Calculated properties

Within DFT (PBEsol), the fcc Cu Σ5(001) twist GB with Co solute (substituted for Cu, areal solute concentration 3.13 atoms/nm²) is found to have a magnetic moment of the Co solute of 1.52 μB. Within DFT (PBEsol), Co-for-Al substitution at the Σ7 [-111] (321) symmetrical tilt GB of NiAl (CsCl prototype) (with 3.26 solute atoms per square nanometre) is found to have a magnetic moment of the Co solute of 1.19 μB.